Formula  Symmetry  System  Theory  Remark  Surface energy [J/m²]
LaNbMnGe2(100) surface  I-4m2, tetragonal  4.0 Å film  rev-vdW-DF2  doubtful: it includes the strain energy of another functional's geometry  1.72
YNi4Sb2(100) surface  P4_2/mnm, tetragonal  11.1 Å film  HISS+SOC  doubtful: it includes the strain energy of another functional's geometry  1.23